one adsorbed Zn atom on an Ni(100) substrate; RPBE; nearest Ni neighbor distance in the transition-state geometry of the most favorable hop: 2.40 Å; hTS of the easiest hop (zero at the clean surface's outermost atom): 2.02 Å; Bader charge at the transition state for the most favourable hop: 0.19 e; adatom local spin magnetic moment, magnitude, by Hirshfeld analysis at the saddle of the minimum-barrier hop: 0.02 μ_B